the reaction CH2CO* → CHCO* + H* on Co(0001) was studied in r2SCAN+rVV10//rev-vdW-DF2 (remark: the same calculation in rev-vdW-DF2 missed its lab check), where its barrier height from the adsorbed reactant to the transition state equals 0.31 eV and its ETS − E(gas-phase reactant) equals -1.15 eV. Within rev-vdW-DF2, the reaction CH3C(CH3)C(CH3)CH3* → CH3C(CH2)C(CH3)CH3* + H* on Ru(10-11) (remark: this method missed its lab check) is found to have a barrier height from the adsorbed reactant to the transition state of 0.23 eV and an ETS − E(gas-phase reactant) of -1.25 eV. the surface reaction SiHCl_ads → SiH_ads + Cl_ads on single-crystal Mo(110) was studied in RPBE//rev-vdW-DF2 (remark: the barrier may be far too high, as the path may not begin at the reactant's lowest pose), where its barrier height from the adsorbed reactant to the transition state equals 0.64 eV. Within optB88-vdW//rev-vdW-DF2, the reaction Sc(N(CH3)2)3* → Sc(N(CH3)2)2* + N(CH3)2* on Al/Sc-terminated Al3Sc(111) (remark: the same calculation in rev-vdW-DF2 missed its lab check) is found to have a barrier height from the adsorbed reactant to the transition state of 0.82 eV and an ETS − E(gas-phase reactant) of -2.11 eV. Within RPBE//rev-vdW-DF2, hydrogen loss from adsorbed CH₃CHCH₂ (CH₃CHCH₂* → CH₃CHCH* + H*) on the Mo/Si-terminated (110) slab of tetragonal MoSi₂ is found to have a barrier height from the adsorbed reactant to the transition state of 0.63 eV and an ETS − E(gas-phase reactant) of 0.48 eV. Within r2SCAN+rVV10//rev-vdW-DF2, the surface reaction CH₃CH₂CH₂CH_ads → CH₃CH₂CH₂C_ads + H_ads on single-crystal Rh(211) (remark: the same calculation in rev-vdW-DF2 missed its lab check; the slab's lower magnetic state isn't used) is found to have a barrier height from the adsorbed reactant to the transition state of 0.15 eV. the reaction Ir(C2H5)(CO)3* → Ir(CO)3* + C2H5* on Ir(111) was studied in RPBE//rev-vdW-DF2 (remark: a ligand is bound by another atom than usual; the barrier may be far too high, as the path may not begin at the reactant's lowest pose), where its barrier height from the adsorbed reactant to the transition state equals 1.50 eV. the reaction cyclo[CCCHCHCH]* → CHCHCHCC* on Al-terminated RuAl(100) precovered with 5.6 Cl per nm² (cell cross-section 1.07 nm^2) was studied in optB88-vdW//rev-vdW-DF2 (remark: the same calculation in rev-vdW-DF2 missed its lab check on clean surfaces' barriers; the layer rearranges into a higher form than its reference, and a lower one may exist; the search may have missed a lower arrangement of the layer), where its barrier height from the adsorbed reactant to the transition state equals 1.66 eV.